Simulation summary

tetragonal Ca2AuIn7 in No. 115 | r2SCAN meta-GGA | number of 5d electrons per gold atom in filled states: 9.7 | occupied Au 5d band centre relative to E_F: -4.74 eV | number of 5s electrons per indium atom in filled states: 1.1 | occupied In 5s band centre relative to E_F: -6.05 eV | number of 5p electrons per indium atom in filled states: 2.4 | occupied In 5p band centre relative to E_F: -3.15 eV
orthorhombic Y2Pd3 in No. 71 | r2SCAN meta-GGA | theoretical bandgap: 0.00 eV
monoclinic Y2Sc5 in No. 12 | r2SCAN meta-GGA (remark: metallic, and in good metals electrons carry most of the heat) | B/G: 1.77 | longitudinal sound velocity: 4.93 km/s | shear wave velocity: 2.80 km/s | mean sound speed: 3.11 km/s | T_D: 306 K | amorphous limit of the lattice thermal conductivity: 0.64 W/(m K)
cubic MnIr2Zn in No. 225 | r2SCAN meta-GGA | plasma energy: 4.20 eV | root mean square (RMS) electron velocity on the Fermi surface: 4.17 ×10⁵ m/s | figure of merit ρ_0λ: 12.4 ×10⁻¹⁶ Ω m²
monoclinic C4H21NO6 in No. 11 | r²SCAN+rVV10 shifted to the HSE06 gap | refractive index in the long-wavelength limit: 1.50 | ε_∞: 2.24 | refractive index at 589 nm: 1.51 | optical birefringence (λ → ∞): 0.007 | Δn at 589 nm: 0.008 | Abbe coefficient: 76
monoclinic FrLi3Te2 in No. 12 | HSE06 hybrid DFT | theoretical smallest direct gap: 3.15 eV | theoretical band gap including spin-orbit coupling: 2.90 eV | theoretical direct gap E_g,dir with spin-orbit coupling included: 2.90 eV
LiWO3 in C2/m | r²SCAN+U | average Bader volume per Li atom: 3.1 Å³ | average Bader volume per W atom: 9.5 Å³ | average Bader volume per O atom: 14.7 Å³
orthorhombic In2SnO5 in No. 62 | r2SCAN meta-GGA | minimum tin–oxygen bond distance d_min: 1.93 Å | minimum indium–oxygen bond distance d_min: 2.08 Å
hexagonal cerous oxide | r²SCAN+U | ΔE to next VB (same spin): 2.87 eV
orthorhombic FrCrF5 in No. 62 | r²SCAN+U | cell volume per atom: 17.8 Å³/atom
monoclinic TlCuFeF6 in No. 5 | r²SCAN+U | Cu spin moment magnitude (with SOC): 0.77 μB | Fe spin moment magnitude (with SOC): 4.03 μB | total spin mag. moment incl. SO coupling: 4.00 μB per formula unit
Y3MgZn4 in R-3m | r2SCAN meta-GGA | mean imaginary part of the interband dielectric function from 800 to 2500 nm: 29